We ran revTPSS on ZnCu₁₇P₉ (I4̄m2) and found that its net magnetic moment μ is 0.00 Bohr magnetons per atom.

We ran r²SCANh on GeSiS₄ (I4̄) and found that its net magnetic moment μ is 0.00 Bohr magnetons per atom.

When Ba₄SiSb₄ (P4₂/nmc) is calculated with r2SCAN, the net magnetic moment μ is 0.00 Bohr magnetons per atom.

When IrSi₂ (Pbca) is calculated with r2SCAN, the net magnetic moment μ is 0.00 Bohr magnetons per atom.

When LiNaSb₂Se₄ (Imma) is calculated with r²SCAN+rVV10, the net magnetic moment μ is 0.00 Bohr magnetons per atom.

We ran r²SCAN+rVV10 on Sn₄Cd₂Ag₈GdNaSe₈S₈ (C2) (remark: the magnetic order is undecided) and found that its net magnetic moment μ is 0.22 Bohr magnetons per atom.

We ran r2SCAN on Na5In2SbTe4S4 (P2) and found that its net magnetic moment μ is 0.00 Bohr magnetons per atom.

We ran r²SCAN+rVV10 on Ba₄Rb₂O₅ (P3̄m1) and found that its net magnetic moment μ is 0.00 Bohr magnetons per atom.

We ran r2SCAN on Au₄Rh₂Co₂Mn₅Si (Cmmm) and found that its net magnetic moment μ is 0.00 Bohr magnetons per atom.

When SbO2F (P21/c) is calculated with HSE06, the net magnetic moment μ is 0.00 Bohr magnetons per atom.

When Tl4GeS3 (P21/m) is calculated with vdW-DF3-opt2, the net magnetic moment μ is 0.00 Bohr magnetons per atom.

When Au₄YK (P6/mmm) is calculated with r2SCAN, the net magnetic moment μ is 0.00 Bohr magnetons per atom.